Computed values

Within r²SCAN, WNb3C4 [P-6m2, hexagonal] is found to have a density of states within about 0.2 eV of the Fermi energy of 0.690 states/eV per atom.